Calculations on a Ga atom (bonded to 4 O; 3.67 Å from the defect) at an O vacancy (charge +2; the missing O was bonded to 2 In, 1 Ga and 1 Zn; nearest metals In at 2.0 Å, Zn at 2.1 Å, Ga at 2.3 Å, In at 2.8 Å and In at 2.8 Å) in amorphous InGaZnO4 quenched at 3 K/ps with r2SCAN (remark: such values missed their lab check; a learned potential made the glass; includes a lasting rearrangement of the glass) yield a quadrupole coupling C_Q of ⁷¹Ga of -19.0 MHz and a field-gradient asymmetry η of 0.34.